Relaxed structures from a DFT study of an O vacancy holding one H in amorphous In-Sn oxide (In:Sn = 5:1)

They can include metastable forms and reference structures, such as a clean host or a free molecule. Learned potentials proposed many of the starting structures, and made any amorphous part.

A periodic cell (HIn50O94Sn10, charge +1), relaxed in r2SCAN:
155
Lattice="12.693 0 0 0 12.693 0 0 0 12.693" pbc="T T T"
O 4.51 9.979 0
Sn 3.765 0.838 0.116
In 11.969 3.293 0.103
In 0.722 6.73 0.064
H 2.551 6.643 0.24
In 3.301 4.497 0.255
O 11.623 7.745 0.459
In 2.622 10.448 0.571
O 5.748 4.706 0.764
O 8.687 5.398 0.855
O 9.885 9.795 1.046
O 2.336 12.509 0.959
O 0.596 10.107 1.086
O 5.418 0.303 1.206
O 3.935 2.605 1.152
O 12.518 1.726 1.32
In 6.074 2.629 1.345
In 0.04 12.388 1.323
O 7.111 10.346 1.366
O 8.081 2.313 1.637
Sn 6.906 6.232 1.552
O 8.169 7.833 1.942
In 8.88 11.581 1.944
O 11.403 4.164 2.108
In 9.276 3.914 2.216
O 2.991 5.016 2.225
O 0.968 7.046 2.294
O 10.834 12.127 2.31
O 2.919 9.075 2.429
In 3.262 6.952 2.765
O 5.478 7.179 2.822
In 9.975 8.633 2.83
In 0.691 9.076 2.993
O 7.44 5.03 3.098
In 12.598 2.552 3.199
In 6.941 9.027 3.152
In 3.602 3.339 3.284
O 10.313 6.584 3.291
O 0.738 12.078 3.318
O 7.581 12.59 3.332
In 5.558 0.008 3.398
O 5.517 2.199 3.426
In 12.26 5.907 3.428
O 1.987 2.153 3.539
O 8.685 10.131 3.694
O 3.744 11.743 3.671
O 11.552 9.455 3.92
O 8.975 3.459 4.345
Sn 3.543 9.739 4.277
In 11.605 11.881 4.276
In 2.251 0.327 4.408
O 0.277 4.242 4.385
O 5.52 9.754 4.438
O 11.606 1.398 4.572
In 6.803 3.499 4.588
O 4.735 4.625 4.553
In 8.831 5.918 4.639
O 1.629 9.858 4.734
O 3.506 7.53 4.837
O 7.559 7.671 4.799
O 0.275 7.23 4.984
In 5.614 6.64 5.077
In 8.098 11.798 5.197
O 10.056 12.008 5.598
O 5.887 12.106 5.643
In 10.01 2.124 5.655
O 7.164 5.235 5.783
O 3.582 1.667 5.911
In 11.727 8.615 5.995
O 10.026 7.099 6.115
O 2.189 4.802 6.233
O 12.338 10.854 6.218
O 8.122 1.108 6.288
O 10.918 3.992 6.32
In 4.021 3.817 6.39
Sn 0.268 4.129 6.382
In 1.835 6.877 6.388
O 3.613 10.117 6.359
O 1.782 12.512 6.4
O 5.998 2.929 6.511
Sn 5.636 10.211 6.499
O 7.658 10.258 6.666
Sn 1.567 10.53 6.703
O 5.834 8.157 6.791
In 8.275 8.163 6.809
In 5.5 0.963 6.93
O 0.638 2.376 7.286
O 0.986 8.645 7.317
O 12.672 5.774 7.53
In 10.754 11.55 7.481
O 10.476 1.225 7.599
Sn 2.405 1.309 7.646
O 4.904 5.488 7.556
In 10.389 5.567 7.637
O 10.569 9.42 7.575
In 6.862 4.472 7.818
O 8.293 6.084 8.021
Sn 8.526 1.207 8.305
O 3.465 2.925 8.294
O 8.488 3.227 8.401
O 2.747 6.851 8.383
In 4.702 7.573 8.386
O 4.016 0.324 8.48
O 5.541 10.584 8.496
O 1.855 10.795 8.717
O 6.623 0.776 8.753
O 8.995 11.896 8.83
In 11.95 1.895 8.877
O 8.369 8.684 8.879
O 11.207 3.979 9.161
In 3.524 4.859 9.214
In 7.495 10.526 9.177
O 11.708 12.295 9.27
O 10.806 6.723 9.405
In 1.654 8.529 9.423
O 1.387 0.933 9.454
O 5.678 3.73 9.497
In 10.56 8.767 9.563
O 1.539 4.218 9.662
In 3.844 11.211 9.686
In 12.592 5.558 9.767
In 7.998 6.91 9.936
O 3.751 8.983 9.894
In 5.218 1.718 10
O 5.907 7.072 9.982
O 9.283 1.421 10.312
In 9.498 3.636 10.252
O 12.607 9.602 10.349
Sn 0.611 11.585 10.251
O 1.025 7.05 10.702
Sn 1.564 2.593 10.776
O 8.091 5.037 10.82
In 10.093 12.204 10.853
O 12.328 2.145 10.964
O 9.958 10.163 10.995
O 3.438 2.058 11.22
O 4.095 5.207 11.207
O 6.864 9.973 11.153
O 2.302 11.25 11.238
O 4.877 12.54 11.247
In 6.14 4.605 11.343
O 9.235 7.701 11.424
In 5.19 8.461 11.432
O 6.444 2.39 11.862
O 11.953 5.284 11.96
O 12.049 11.887 11.966
O 9.914 3.213 12.299
In 8.434 1.728 12.357
In 11.566 9.735 12.431
O 1.453 3.632 12.502
In 10.202 6.268 12.537
O 8.487 12.351 12.517
O 6.526 7.408 12.622
In 6.182 11.453 12.565
In 8.175 8.991 12.684

A periodic cell (HIn50O94Sn10, charge +1), relaxed in HSE06:
155
Lattice="12.693 0 0 0 12.693 0 0 0 12.693" pbc="T T T"
In 0.714 6.73 0.036
In 8.17 8.98 0.002
Sn 3.78 0.846 0.119
In 11.96 3.281 0.105
In 3.283 4.479 0.231
H 2.512 6.624 0.222
O 11.644 7.753 0.407
In 2.611 10.467 0.54
O 5.802 4.702 0.74
O 8.719 5.427 0.867
O 2.346 12.516 0.932
O 9.885 9.762 1.048
O 3.961 2.614 1.137
O 0.607 10.128 1.104
O 5.415 0.293 1.207
O 12.487 1.728 1.342
In 6.097 2.643 1.343
In 0.036 12.398 1.339
O 7.119 10.35 1.352
Sn 6.914 6.241 1.535
O 8.1 2.349 1.641
In 8.894 11.562 1.944
O 8.157 7.836 1.954
O 11.39 4.156 2.117
In 9.275 3.948 2.239
O 3.051 5.044 2.187
O 0.96 7.05 2.318
O 10.849 12.076 2.323
O 2.928 9.085 2.423
In 3.261 6.972 2.762
O 5.476 7.177 2.812
In 9.963 8.633 2.849
In 0.695 9.074 2.985
O 7.429 5.054 3.09
In 6.937 9.035 3.147
In 12.582 2.549 3.217
In 3.605 3.361 3.258
O 10.308 6.591 3.325
O 0.723 12.179 3.347
O 7.584 12.563 3.334
In 5.573 0.032 3.397
O 5.526 2.221 3.409
In 12.251 5.919 3.453
O 1.991 2.194 3.558
O 8.675 10.121 3.676
O 3.759 11.782 3.682
O 11.565 9.415 3.918
Sn 3.543 9.772 4.254
In 11.601 11.919 4.293
In 2.271 0.365 4.419
O 8.953 3.529 4.377
O 0.224 4.239 4.405
O 5.511 9.76 4.424
O 11.517 1.422 4.556
In 6.778 3.54 4.581
O 4.71 4.624 4.557
In 8.807 5.928 4.649
O 1.636 9.876 4.707
O 3.506 7.537 4.822
O 7.541 7.677 4.795
In 5.603 6.66 5.031
O 0.25 7.205 5.037
In 8.105 11.805 5.205
O 10.059 11.886 5.614
In 9.993 2.193 5.689
O 5.903 12.117 5.655
O 7.115 5.266 5.783
O 3.581 1.672 5.923
In 11.73 8.632 5.996
O 9.989 7.116 6.137
O 2.176 4.819 6.216
O 12.362 10.862 6.211
O 8.178 1.1 6.282
O 3.616 10.154 6.322
In 4.01 3.828 6.392
O 10.916 4.015 6.357
Sn 0.264 4.149 6.396
In 1.844 6.885 6.385
O 1.795 12.527 6.399
O 5.995 2.924 6.488
Sn 5.629 10.215 6.487
O 7.64 10.235 6.645
Sn 1.579 10.544 6.688
In 8.219 8.136 6.805
O 5.8 8.158 6.783
In 5.477 0.969 6.932
O 0.63 2.396 7.286
O 1.038 8.659 7.304
In 10.778 11.539 7.495
O 10.489 1.214 7.608
Sn 2.395 1.323 7.649
O 4.901 5.448 7.62
In 10.389 5.595 7.648
O 12.665 5.763 7.561
O 10.659 9.424 7.62
In 6.854 4.438 7.818
O 8.28 6.052 8.029
Sn 8.536 1.178 8.301
O 3.424 2.953 8.262
O 8.478 3.192 8.39
O 2.758 6.843 8.375
In 4.705 7.544 8.385
O 4.01 0.349 8.494
O 5.541 10.597 8.479
O 6.628 0.768 8.719
O 1.856 10.812 8.7
O 8.992 11.871 8.828
In 11.951 1.9 8.881
O 8.378 8.67 8.858
O 11.194 3.97 9.179
In 3.506 4.841 9.224
In 7.492 10.503 9.159
O 11.712 12.284 9.284
O 1.378 0.949 9.438
O 10.794 6.714 9.426
In 1.663 8.516 9.408
O 5.692 3.652 9.502
In 10.572 8.754 9.572
O 1.539 4.212 9.706
In 3.831 11.21 9.66
In 12.581 5.536 9.774
In 7.997 6.895 9.929
O 3.749 8.986 9.88
In 5.246 1.664 10.017
O 5.921 7.118 9.976
In 9.475 3.612 10.233
Sn 0.607 11.559 10.247
O 9.27 1.395 10.307
O 12.639 9.594 10.355
O 1.01 7.04 10.671
Sn 1.564 2.57 10.78
O 8.072 5.017 10.799
In 10.097 12.191 10.855
O 12.336 2.14 10.964
O 9.996 10.151 10.992
O 3.435 2.026 11.214
O 4.117 5.157 11.201
O 6.874 9.993 11.152
O 2.303 11.257 11.214
In 6.149 4.528 11.335
O 4.879 12.528 11.257
O 9.204 7.688 11.428
In 5.204 8.484 11.414
O 6.47 2.35 11.883
O 11.958 5.276 11.979
O 12.064 11.874 11.972
O 9.92 3.204 12.264
In 8.468 1.719 12.382
In 11.57 9.75 12.444
O 1.458 3.582 12.513
In 10.214 6.278 12.519
O 8.571 12.361 12.544
O 6.509 7.451 12.646
In 6.146 11.425 12.579
O 4.49 9.97 12.683

A periodic cell (HIn50O94Sn10, charge -1), relaxed in r2SCAN:
155
Lattice="12.693 0 0 0 12.693 0 0 0 12.693" pbc="T T T"
Sn 3.702 0.75 0.14
In 11.971 3.315 0.112
In 3.286 4.364 0.215
O 11.434 7.81 0.313
In 2.424 10.254 0.461
O 5.832 4.675 0.763
O 8.768 5.408 0.863
O 2.32 12.367 0.985
O 9.829 9.859 1.071
O 5.39 0.259 1.21
O 3.927 2.549 1.151
O 12.544 1.722 1.301
In 6.074 2.568 1.342
O 0.415 10.202 1.328
O 7.084 10.387 1.412
In 0.058 12.378 1.398
Sn 7.013 6.241 1.516
O 8.097 2.345 1.647
In 3.692 7.144 1.775
O 8.221 7.868 1.924
O 0.818 6.971 2.041
In 8.898 11.636 1.96
O 11.402 4.103 2.114
O 3.053 5.136 2.103
In 9.293 3.932 2.256
O 10.856 12.133 2.398
O 2.87 9.025 2.462
O 5.605 7.235 2.796
In 10.006 8.651 2.819
O 7.48 5.07 3.099
In 0.715 8.867 3.083
In 12.649 2.419 3.238
In 3.602 3.486 3.241
In 6.986 9.046 3.165
In 12.272 5.819 3.302
O 10.34 6.589 3.334
In 5.559 -0.001 3.403
O 5.51 2.221 3.418
O 0.703 12.448 3.433
O 7.587 12.631 3.353
O 2.07 2.225 3.582
O 8.704 10.158 3.709
O 3.775 11.71 3.707
O 11.561 9.432 3.967
Sn 3.55 9.637 4.293
In 11.628 11.897 4.348
O 8.943 3.487 4.376
O 0.24 4.197 4.367
In 2.377 0.377 4.454
O 5.537 9.739 4.457
O 11.511 1.43 4.614
In 6.782 3.543 4.577
O 4.764 4.651 4.558
In 8.839 5.946 4.665
O 1.633 9.951 4.696
O 0.363 7.258 4.818
O 7.577 7.699 4.825
In 5.582 6.699 5.049
O 3.596 7.605 4.989
In 8.104 11.803 5.204
O 10.052 11.953 5.649
In 9.968 2.187 5.7
O 5.895 12.111 5.663
O 7.148 5.276 5.792
O 3.62 1.647 5.932
In 11.75 8.569 5.997
O 2.191 4.805 6.185
O 10.033 7.103 6.152
O 8.111 1.103 6.313
O 10.896 4.04 6.329
In 1.955 6.904 6.257
O 12.338 10.846 6.253
In 4.026 3.824 6.381
Sn 0.259 4.156 6.36
O 3.619 10.139 6.372
O 1.785 12.527 6.422
O 6.005 2.941 6.508
Sn 5.638 10.212 6.509
O 7.659 10.284 6.684
Sn 1.579 10.537 6.683
In 8.267 8.185 6.842
O 5.876 8.168 6.858
In 5.527 0.971 6.951
O 0.996 8.614 7.235
O 0.652 2.399 7.26
O 12.664 5.793 7.508
In 10.734 11.486 7.518
O 10.472 1.24 7.604
O 4.902 5.472 7.59
O 10.58 9.357 7.612
Sn 2.423 1.31 7.656
In 10.389 5.596 7.678
In 6.851 4.493 7.818
O 8.28 6.111 8.086
Sn 8.536 1.197 8.321
O 3.481 2.931 8.273
O 2.749 6.835 8.323
O 8.471 3.232 8.375
In 4.682 7.632 8.426
O 4.027 0.318 8.515
O 5.517 10.54 8.521
O 1.863 10.759 8.697
O 6.638 0.738 8.777
In 11.969 1.886 8.847
O 9.017 11.9 8.845
O 8.311 8.712 8.903
O 11.21 3.963 9.138
In 3.522 4.864 9.207
In 7.473 10.582 9.228
O 11.72 12.281 9.258
O 1.373 0.932 9.421
In 1.63 8.458 9.379
O 5.686 3.674 9.523
O 10.869 6.697 9.467
O 1.555 4.144 9.637
In 10.511 8.729 9.621
In 3.84 11.132 9.716
In 12.625 5.488 9.761
In 5.216 1.654 10.035
In 7.814 6.972 9.98
O 3.682 8.903 9.952
O 5.75 6.977 10.061
In 9.486 3.645 10.213
Sn 0.602 11.512 10.219
O 9.278 1.447 10.297
O 12.639 9.525 10.309
O 1.207 6.869 10.665
Sn 1.546 2.531 10.769
O 8.108 5.07 10.832
O 12.3 2.134 10.948
In 10.147 12.245 10.885
O 10.032 10.197 10.996
O 4.081 5.198 11.226
O 7.03 10.184 11.213
O 2.295 11.328 11.214
O 3.423 2.03 11.255
O 9.172 7.747 11.345
O 4.826 12.498 11.269
In 6.164 4.538 11.353
In 4.667 7.87 11.757
O 6.473 2.343 11.87
O 11.963 5.306 11.936
O 12.121 11.879 11.956
O 9.932 3.268 12.255
In 10.147 6.24 12.341
In 8.491 1.757 12.378
O 1.43 3.579 12.48
H 1.719 8.609 12.491
In 11.527 9.832 12.519
In 0.611 7.002 12.639
O 6.601 7.399 12.579
In 5.938 11.252 12.619
O 8.843 12.457 12.608
In 8.155 9.05 12.657
O 4.396 9.837 12.665

A periodic cell (HIn50O94Sn10, charge -1), relaxed in HSE06:
155
Lattice="12.693 0 0 0 12.693 0 0 0 12.693" pbc="T T T"
Sn 3.721 0.756 0.141
In 11.96 3.302 0.119
In 3.266 4.35 0.181
O 11.449 7.832 0.195
In 2.416 10.27 0.434
O 5.881 4.685 0.728
O 8.805 5.44 0.869
O 2.324 12.377 0.95
O 3.953 2.562 1.129
O 9.825 9.823 1.097
O 5.386 0.248 1.208
O 12.504 1.72 1.33
In 6.093 2.599 1.335
O 0.436 10.215 1.347
O 7.09 10.392 1.406
In 0.067 12.386 1.419
Sn 7.033 6.249 1.499
O 8.109 2.38 1.65
In 3.739 7.167 1.714
O 3.091 5.16 2.048
O 0.736 6.978 2.038
O 8.215 7.87 1.951
In 8.914 11.614 1.975
O 11.39 4.101 2.126
In 9.292 3.963 2.273
O 10.88 12.071 2.416
O 2.88 9 2.471
O 5.606 7.232 2.782
In 9.982 8.648 2.871
O 7.471 5.082 3.085
In 0.721 8.857 3.085
In 3.6 3.514 3.205
In 6.976 9.054 3.159
In 12.645 2.408 3.264
In 12.246 5.814 3.322
In 5.573 0.02 3.394
O 5.522 2.244 3.393
O 10.322 6.585 3.376
O 7.59 12.607 3.358
O 0.689 12.533 3.46
O 2.082 2.257 3.578
O 8.688 10.151 3.71
O 3.79 11.744 3.712
O 11.57 9.387 3.977
Sn 3.555 9.651 4.282
O 8.924 3.544 4.404
O 0.205 4.192 4.39
O 5.532 9.747 4.45
In 11.625 11.936 4.372
In 2.396 0.408 4.455
O 11.429 1.445 4.591
In 6.761 3.57 4.567
O 4.731 4.653 4.554
In 8.811 5.946 4.684
O 1.645 9.96 4.678
O 0.36 7.241 4.846
O 7.551 7.697 4.825
In 5.572 6.711 5.011
O 3.615 7.627 5.008
In 8.11 11.814 5.219
In 9.958 2.243 5.732
O 10.054 11.862 5.665
O 5.908 12.123 5.677
O 7.097 5.293 5.788
O 3.614 1.662 5.938
In 11.762 8.572 6.007
O 2.177 4.835 6.191
In 1.978 6.927 6.24
O 9.996 7.12 6.18
O 12.361 10.862 6.243
O 8.162 1.101 6.306
O 3.625 10.174 6.344
In 4.014 3.838 6.376
O 10.893 4.065 6.358
Sn 0.253 4.187 6.379
O 1.803 12.544 6.411
O 5.997 2.933 6.481
Sn 5.634 10.221 6.507
O 7.645 10.265 6.663
Sn 1.592 10.554 6.667
In 8.214 8.167 6.838
O 5.855 8.179 6.872
In 5.503 0.977 6.954
O 1.041 8.628 7.218
O 0.64 2.424 7.25
In 10.757 11.467 7.531
O 10.485 1.236 7.616
O 4.9 5.438 7.648
O 12.637 5.788 7.553
Sn 2.41 1.331 7.651
In 10.383 5.616 7.697
O 10.67 9.354 7.657
In 6.842 4.451 7.815
O 8.26 6.075 8.088
O 3.436 2.967 8.237
Sn 8.547 1.169 8.316
O 2.756 6.827 8.316
O 8.471 3.198 8.36
In 4.689 7.597 8.434
O 4.021 0.354 8.519
O 5.525 10.575 8.512
O 6.644 0.73 8.743
O 1.871 10.789 8.671
In 11.973 1.897 8.849
O 9.017 11.876 8.837
O 8.321 8.698 8.884
O 11.19 3.956 9.161
In 3.465 4.857 9.196
In 7.475 10.559 9.225
O 11.727 12.267 9.27
O 1.362 0.959 9.395
In 1.643 8.437 9.365
O 5.728 3.584 9.515
O 10.839 6.681 9.507
In 10.532 8.719 9.639
O 1.529 4.133 9.674
In 3.826 11.137 9.687
In 12.6 5.472 9.79
O 3.681 8.906 9.924
In 5.242 1.604 10.049
In 7.819 6.953 9.966
O 5.761 7.016 10.082
In 9.459 3.615 10.201
Sn 0.595 11.466 10.207
O 9.258 1.417 10.298
O 12.671 9.502 10.261
O 1.198 6.857 10.66
Sn 1.54 2.506 10.773
O 8.088 5.049 10.815
In 10.159 12.234 10.882
O 12.303 2.122 10.951
O 10.074 10.191 11
O 3.411 1.989 11.247
O 4.093 5.104 11.187
O 7.072 10.229 11.226
O 2.29 11.312 11.185
In 6.164 4.475 11.328
O 9.132 7.741 11.347
O 4.825 12.487 11.274
In 4.678 7.896 11.753
O 6.497 2.307 11.892
O 11.968 5.296 11.961
O 12.143 11.852 11.957
O 9.934 3.255 12.229
In 10.158 6.253 12.311
In 8.519 1.746 12.403
O 1.429 3.53 12.491
H 1.717 8.616 12.493
In 0.611 7.014 12.631
O 6.595 7.451 12.617
In 11.516 9.86 12.564
In 5.927 11.239 12.623
O 8.931 12.472 12.644
In 8.151 9.047 12.67
O 4.385 9.848 12.662

A periodic cell (HIn50O94Sn10, charge +1), relaxed in r2SCAN:
155
Lattice="12.693 0 0 0 12.693 0 0 0 12.693" pbc="T T T"
In 8.181 8.954 0.024
Sn 3.755 0.851 0.114
In 11.884 3.222 0.096
In 3.096 4.51 0.284
O 11.798 7.663 0.46
In 2.653 10.452 0.544
O 5.737 4.759 0.749
O 8.715 5.36 0.868
O 2.313 12.513 0.94
O 9.924 9.742 1.045
O 0.619 10.125 1.02
O 3.889 2.65 1.133
O 5.382 0.289 1.211
O 12.361 1.647 1.349
In 6.012 2.708 1.307
In 0.016 12.344 1.298
O 7.115 10.306 1.391
O 7.97 2.234 1.592
Sn 6.948 6.2 1.575
H 1.072 7.164 1.779
O 8.201 7.799 1.996
In 8.868 11.546 1.955
O 11.385 4.153 2.103
In 9.251 3.779 2.157
O 2.939 5.093 2.259
O 10.841 12.032 2.344
O 2.988 9.123 2.476
O 1.032 7.26 2.751
In 3.416 6.981 2.879
O 5.548 7.167 2.852
In 10.01 8.658 2.859
In 0.742 9.465 3.022
O 7.495 4.955 3.094
In 12.577 2.554 3.173
In 6.937 8.975 3.198
In 3.565 3.348 3.277
O 10.332 6.602 3.269
O 0.773 11.818 3.305
O 7.57 12.551 3.34
In 5.546 0.023 3.392
O 1.973 2.084 3.421
O 5.48 2.194 3.405
In 12.23 5.893 3.529
O 8.688 10.097 3.728
O 3.733 11.751 3.706
O 11.582 9.424 3.985
O 8.966 3.13 4.202
Sn 3.595 9.761 4.338
In 11.605 11.845 4.307
In 2.216 0.317 4.403
O 0.344 4.206 4.356
O 4.725 4.609 4.522
O 5.561 9.772 4.493
O 11.742 1.325 4.595
In 6.865 3.373 4.576
In 8.814 5.961 4.574
O 3.58 7.525 4.937
O 7.489 7.619 4.869
O 1.683 9.713 4.854
O 0.171 7.02 5.211
In 8.074 11.789 5.213
In 5.638 6.526 5.277
In 10.031 1.988 5.606
O 10.043 12.075 5.599
O 7.325 5.069 5.745
O 5.873 12.11 5.662
O 3.515 1.675 5.887
In 11.732 8.552 6.038
O 9.985 7.088 6.099
O 10.872 3.951 6.198
O 12.331 10.814 6.244
O 8.071 1.083 6.309
O 2.159 4.797 6.269
In 4.003 3.821 6.368
Sn 0.229 4.127 6.359
In 1.915 6.878 6.372
O 3.641 10.171 6.407
O 1.739 12.5 6.39
O 5.951 2.907 6.505
Sn 5.658 10.233 6.566
O 7.689 10.269 6.695
Sn 1.572 10.52 6.74
O 5.89 8.221 6.914
In 8.268 8.159 6.851
In 5.462 0.95 6.951
O 0.592 2.372 7.281
O 5.03 5.591 7.255
O 1.052 8.604 7.347
In 10.714 11.518 7.483
O 10.433 1.194 7.595
Sn 2.361 1.321 7.624
In 10.282 5.478 7.562
O 12.558 5.677 7.573
O 10.557 9.388 7.583
In 6.841 4.444 7.799
O 8.223 6.079 7.993
Sn 8.487 1.201 8.313
O 3.397 2.966 8.259
O 2.825 6.74 8.393
In 4.779 7.463 8.436
O 3.969 0.359 8.475
O 8.415 3.212 8.462
O 5.575 10.682 8.546
O 1.872 10.773 8.734
O 6.573 0.85 8.784
O 8.971 11.889 8.838
In 11.905 1.854 8.859
O 8.371 8.655 8.927
O 11.076 3.878 9.111
In 7.517 10.495 9.236
In 3.347 4.816 9.286
O 11.689 12.241 9.255
O 1.343 0.884 9.435
O 10.627 6.659 9.362
In 1.709 8.501 9.404
O 5.5 3.889 9.475
In 10.584 8.723 9.564
In 12.425 5.443 9.692
In 3.86 11.237 9.699
O 1.417 4.12 9.754
O 3.801 8.936 9.875
In 5.192 1.802 10.017
In 8.134 6.842 9.954
O 5.963 6.94 10.059
Sn 0.596 11.542 10.245
O 9.233 1.379 10.325
In 9.445 3.598 10.327
O 12.63 9.549 10.348
O 0.919 6.96 10.464
Sn 1.475 2.464 10.812
O 8.025 4.986 10.838
In 10.096 12.182 10.861
O 12.226 2.048 10.957
O 9.975 10.133 10.981
O 3.393 2.045 11.201
O 6.87 9.934 11.187
O 2.302 11.233 11.225
In 6.018 4.809 11.31
O 3.921 5.291 11.272
O 4.868 12.537 11.263
In 5.226 8.433 11.435
O 9.293 7.669 11.503
O 6.354 2.425 11.813
O 11.832 5.168 11.836
O 12.036 11.841 11.951
In 8.299 1.655 12.318
O 9.829 3.102 12.37
In 11.589 9.645 12.407
In 0.815 6.502 12.454
O 8.453 12.285 12.522
O 1.362 3.415 12.576
In 6.171 11.427 12.59
In 10.27 6.283 12.684
O 6.546 7.395 12.658
O 4.523 9.948 12.681

A periodic cell (HIn50O94Sn10, charge +1), relaxed in HSE06:
155
Lattice="12.693 0 0 0 12.693 0 0 0 12.693" pbc="T T T"
In 8.183 8.952 0.031
Sn 3.767 0.866 0.113
In 11.87 3.203 0.097
In 3.014 4.527 0.277
O 11.804 7.67 0.392
In 2.644 10.476 0.514
O 5.811 4.765 0.725
O 8.758 5.395 0.88
O 2.329 12.522 0.919
O 9.929 9.72 1.044
O 0.636 10.137 1.04
O 3.902 2.671 1.11
O 5.38 0.286 1.204
In 6.02 2.731 1.291
In 0.005 12.346 1.31
O 12.345 1.639 1.369
O 7.122 10.311 1.377
O 7.974 2.277 1.579
Sn 6.97 6.218 1.554
H 1.062 7.138 1.803
O 8.201 7.808 2.012
In 8.871 11.53 1.957
O 11.363 4.124 2.104
In 9.245 3.81 2.176
O 2.994 5.115 2.25
O 10.842 11.998 2.352
O 2.996 9.126 2.488
O 5.557 7.177 2.824
O 1.016 7.26 2.764
In 3.442 7.003 2.876
In 10.006 8.667 2.867
In 0.75 9.47 3.031
O 7.502 4.99 3.087
In 12.55 2.557 3.184
In 6.928 8.97 3.198
In 3.57 3.358 3.253
O 10.333 6.621 3.313
O 0.763 11.859 3.321
O 7.573 12.528 3.346
In 5.565 0.049 3.38
O 5.487 2.211 3.378
O 1.964 2.121 3.461
In 12.22 5.926 3.58
O 8.674 10.084 3.712
O 3.755 11.788 3.713
O 11.594 9.407 3.978
O 8.94 3.162 4.214
Sn 3.605 9.8 4.323
In 11.598 11.869 4.314
In 2.226 0.336 4.403
O 0.272 4.212 4.374
O 4.723 4.596 4.523
O 5.559 9.778 4.489
O 11.662 1.341 4.583
In 6.846 3.409 4.559
In 8.789 5.99 4.578
O 1.706 9.745 4.84
O 3.59 7.516 4.934
O 7.451 7.619 4.884
In 8.083 11.792 5.223
In 5.623 6.52 5.289
O 0.166 7.042 5.253
In 10.012 2.055 5.635
O 10.052 11.945 5.62
O 7.318 5.08 5.741
O 5.893 12.12 5.679
O 3.517 1.677 5.902
In 11.73 8.582 6.042
O 9.955 7.115 6.119
O 10.865 3.973 6.236
O 2.146 4.809 6.222
O 8.132 1.069 6.303
O 12.359 10.8 6.251
In 3.995 3.83 6.364
Sn 0.225 4.137 6.372
In 1.936 6.881 6.366
O 3.652 10.209 6.38
O 1.748 12.513 6.384
O 5.951 2.898 6.48
Sn 5.656 10.24 6.563
O 7.675 10.251 6.685
Sn 1.594 10.531 6.735
In 5.435 0.957 6.947
In 8.221 8.141 6.856
O 5.864 8.233 6.934
O 5.051 5.583 7.241
O 0.582 2.385 7.277
O 1.137 8.61 7.345
In 10.738 11.501 7.501
O 10.444 1.181 7.6
Sn 2.349 1.335 7.622
In 10.291 5.513 7.573
O 12.555 5.661 7.595
O 10.63 9.386 7.633
In 6.843 4.415 7.784
O 8.219 6.054 8.007
O 3.349 3.004 8.22
Sn 8.495 1.169 8.309
O 2.846 6.696 8.398
In 4.777 7.436 8.443
O 3.962 0.391 8.486
O 8.399 3.174 8.454
O 5.57 10.697 8.539
O 1.877 10.794 8.724
O 6.573 0.852 8.751
O 8.966 11.864 8.838
In 11.901 1.861 8.861
O 8.366 8.644 8.916
O 11.064 3.871 9.126
In 7.506 10.479 9.22
In 3.328 4.791 9.311
O 11.69 12.227 9.271
O 1.329 0.897 9.414
O 10.634 6.651 9.38
In 1.718 8.488 9.399
O 5.495 3.843 9.46
In 10.577 8.703 9.582
In 12.421 5.42 9.706
In 3.85 11.247 9.684
O 1.41 4.103 9.796
O 3.797 8.931 9.869
In 5.213 1.765 10.027
In 8.103 6.832 9.953
O 5.949 6.948 10.069
Sn 0.592 11.52 10.239
O 9.217 1.35 10.32
In 9.418 3.576 10.301
O 0.917 6.948 10.441
O 12.662 9.544 10.357
Sn 1.469 2.434 10.817
O 8.007 4.971 10.819
In 10.096 12.168 10.862
O 12.227 2.032 10.953
O 10.009 10.122 10.983
O 3.384 2.002 11.183
O 6.876 9.951 11.183
O 2.301 11.247 11.206
In 6.014 4.738 11.299
O 3.932 5.213 11.281
O 4.872 12.528 11.269
In 5.238 8.45 11.427
O 9.258 7.661 11.489
O 6.368 2.401 11.811
O 11.849 5.156 11.847
O 12.048 11.828 11.957
In 8.321 1.65 12.331
O 9.83 3.096 12.323
In 0.82 6.523 12.435
In 11.6 9.658 12.413
O 8.5 12.296 12.54
O 1.355 3.342 12.591
In 10.283 6.286 12.63
In 6.15 11.411 12.597
O 6.548 7.445 12.674
O 4.504 9.942 12.674
